Computed values

According to PET-MAD-S 1.6 (machine-learned potential), Sc5CuZn4 [No. 123] (remark: without LO-TO splitting) has a highest Γ-point phonon frequency of 226 cm⁻¹.

According to PET-OMat-S (machine-learned potential), Rh3CoGa4 [No. 123] (remark: without LO-TO splitting) has a highest Γ-point phonon frequency of 234 cm⁻¹.